DFT results

Calculations on monoclinic Hf₅ZrN₆ (C2/m, no. 12) with r2SCAN yield a formation energy of -1.93 eV per atom.
With r2SCAN, we obtain for Sc2TiO5 (Cmc21) (remark: without LO-TO splitting) a highest zone-center phonon frequency of 745 cm⁻¹.
With r2SCAN, we obtain for hexagonal Er₅HgTl₃ (P6₃/mcm, no. 193) (remark: 4f moments left out) a net magnetic moment of 0.00 μB per atom.
With r2SCAN+rVV10, we obtain for the triclinic Bi₄(P₂Se₆)₃ (1̄11) surface (P1̄, no. 2) a surface energy of 0.31 J/m².
Calculations on orthorhombic Mg₂HgSe₃ (Cmc2₁, no. 36) with HSEsol, of the electrons alone, at long wavelengths yield a birefringence of 0.037 and a refractive index of 2.318.
Calculations on MgAu2 (Cmcm) with G0W0 from r2SCAN yield a lifetime of electrons at 2 eV by G0W0 of 16.3 fs, an inelastic mean free path of electrons at 2 eV by G0W0 of 20.3 nm, an inelastic mean free path of electrons at 5 eV by G0W0 of 3.72 nm, a lifetime of holes at 2 eV by G0W0 of 14.7 fs and an inelastic mean free path of holes at 2 eV by G0W0 of 11.6 nm.
With r2SCAN+rVV10, we obtain for the (201) surface of Sr2Ga (Pnma) a surface energy of 0.65 J/m².
Calculations on cubic NaAc₃Se₄ (Pm3̄m, no. 221) with r2SCAN+rVV10 yield a shear modulus of 30 GPa and a Young's modulus of 78 GPa.
With HSE06, we obtain for orthorhombic Mg₄ZnSe₅ (Cmc2₁, no. 36) a volume of 25.7 Å³ per atom.
Calculations on orthorhombic Sm₃GaS₆ (Cmc2₁, no. 36) with r2SCAN (remark: 4f moments left out) yield a net magnetic moment of 0.00 μB per atom.
With Meep, on r2SCAN, we obtain for rhombohedral Mg₃RuO₆ (R3̄, no. 148) a wire-grid extinction ratio at 248 nm of 5.1 dB and a wire-grid transmittance at 248 nm of 76 %.
With r2SCAN, we obtain for trigonal Mn₂Co₃Al (P3̄m1, no. 164) a volume of 11.4 Å³ per atom.
With r2SCAN+rVV10, we obtain for μ-Nb₆Co₇ (R3̄m, no. 166) a volume of 13.7 Å³ per atom.
With r2SCAN+rVV10, we obtain for monoclinic V₅Te₈ (C2/m, no. 12) a volume of 24.8 Å³ per atom.
With r2SCAN+rVV10, we obtain for the (11-2) surface of Cu2MgSiTe3S (Cm) a surface energy of 0.54 J/m².
With G0W0 from r2SCAN, we obtain for cubic PdCd₂In (F4̄3m, no. 216) a lifetime of electrons at 2 eV by G0W0 of 17.1 fs, an inelastic mean free path of electrons at 2 eV by G0W0 of 20.5 nm, an inelastic mean free path of electrons at 5 eV by G0W0 of 4.34 nm, a lifetime of holes at 2 eV by G0W0 of 15.0 fs and an inelastic mean free path of holes at 2 eV by G0W0 of 8.4 nm.